| Compound | System | Theory | Remark | Binding energy (positive if bound) relative to 2 separate atoms of interstitial F 6.5 Å into the Si0.75Ge0.25 (Fermi level at the VBM of Si0.75Ge0.25) [eV] | Binding energy (positive if bound) relative to 2 separate atoms of interstitial F 6.5 Å into the Si0.75Ge0.25 (Fermi level at mid-gap of Si0.75Ge0.25) [eV] | Binding energy (positive if bound) relative to 2 separate atoms of interstitial F 6.5 Å into the Si0.75Ge0.25 (Fermi level at the CBM of Si0.75Ge0.25) [eV] |
|---|---|---|---|---|---|---|
| an O vacancy with added 2 F near the interface of HfO2/SiO2 on Si0.75Ge0.25(001) strained to Si | 0.1 Å into the amorphous SiO2 from interface 1, the upper (001) face of Si0.75Ge0.25 against SiO2 | r²SCAN | one site in one model; not checked against measurements | 3.64 | 4.21 | 4.09 |